Calculated properties

amorphous SiO₂ with a surface OH density of 4.1 nm⁻², gain peak (mostly the N-C stretch of CH3 bonded to N; the lower in wavenumber of 2 such) in the infrared difference spectrum (after less before, reacting groups only, field normal to the surface, 20 cm-1 line width) of the step O-H* + Hf(NEtMe)4 → O-Hf(NEtMe)3* + HNEtMe, computational cell 1.5 nm² in area by r²SCAN+rVV10 (remark: not checked against measurements; one small patch, and a learned potential made the glass; the product may have lower forms) => ΔI_IR gained per cell (equal-height single line) 26 km/mol